With r2SCAN+SOC, we obtain for tetragonal Y2FePt9 (space group P4/mmm) an orbital moments (spins along c, Fe) of 0.070 μB and an orbital moments (spins along a, Fe) of 0.053 μB.
With r2SCAN+SOC, we obtain for Co2Rh3Pt4 (space group C2/m) an orbital moments (spins along [1 0 −0.23], Co) of 0.095 μB and an orbital moments (spins along b, Co) of 0.076 μB.
Calculations on orthorhombic Fe2Pd2Pt (space group Immm) with r2SCAN+SOC yield an orbital moments (spins along a, Fe) of 0.061 μB, an orbital moments (spins along a, Pd) of 0.027 μB, an orbital moments (spins along b, Fe) of 0.068 μB, an orbital moments (spins along b, Pd) of 0.021 μB and an orbital moments (spins along b, Pt) of 0.105 μB.
With r2SCAN+SOC, we obtain for orthorhombic Ti5CrRu6 (space group Immm) an orbital moments (spins along b, Cr) of 0.013 μB and an orbital moments (spins along c, Cr) of 0.006 μB.
Calculations on orthorhombic HfNiRhPd (space group Pmmm) with r2SCAN+SOC yield an orbital moments (spins along a, Rh) of 0.018 μB, an orbital moments (spins along a, Pd) of 0.009 μB, an orbital moments (spins along c, Hf) of -0.005 μB and an orbital moments (spins along c, Ni) of 0.041 μB.
Calculations on LaCoAsN (space group P4/nmm) with r2SCAN+SOC yield an orbital moments (spins along a, Co) of 0.012 μB.
Calculations on tetragonal CrAu4 (space group I4/m) with r2SCAN+SOC yield an orbital moments (spins along c, Cr) of -0.025 μB and an orbital moments (spins along a, Cr) of -0.021 μB.
Calculations on Rb2CrBrCl3 (space group Aea2) with r2SCAN+SOC yield an orbital moments (spins along c, Cr) of -0.011 μB, an orbital moments (spins along a, Cr) of -0.013 μB and an orbital moments (spins along a, Br) of 0.003 μB.
With r2SCAN+SOC, we obtain for tetragonal TaNb14Fe (space group P4/mmm) an orbital moments (spins along c, Fe) of 0.057 μB and an orbital moments (spins along a, Fe) of 0.059 μB.
With r2SCAN+SOC, we obtain for tetragonal Ac2Mn2O3Se2 (space group I4/mmm) an orbital moments (spins along c, Mn) of 0.005 μB and an orbital moments (spins along a, Mn) of 0.008 μB.
With r2SCAN+SOC, we obtain for FeNi5As (space group P4/mmm) an orbital moments (spins along c, Fe) of 0.054 μB and an orbital moments (spins along a, Fe) of 0.051 μB.
With r2SCAN+SOC, we obtain for V3Cr2Fe (space group P4/mmm) an orbital moments (spins along c, Cr) of -0.006 μB, an orbital moments (spins along c, Fe) of 0.040 μB, an orbital moments (spins along a, Cr) of -0.005 μB and an orbital moments (spins along a, Fe) of 0.039 μB.